Simulation summary

- Al interstitial in a-W$_{36}$Si$_{14}$N$_{50}$, geometry-optimized from the largest cavities, site average: PBEsol on r2SCAN geometries (remark: not checked against measurements; a learned potential made the glass; the glass settled further at some sites) solution energy (against bulk Al) -1.15 eV